Simulation summary

ωB97M-V//ωB97X-D3(BJ) predicts that gaseous RhCp(py) (name: (cyclopentadienyl)(pyridine)rhodium) (remark: not checked against measurements) has a vertical ionization energy of 7.28 eV, an adiabatic ionization energy (the cation is rearranged) of 6.22 eV and an adiabatic electron affinity (the anion is rearranged) of 0.53 eV.
PBE0-D3(BJ)//ωB97X-D3(BJ) predicts that gaseous NiMe (name: methylnickel) (remark: not checked against measurements) has a vertical ionization energy of 7.97 eV, an adiabatic ionization energy of 7.94 eV and a vertical electron affinity of 0.43 eV.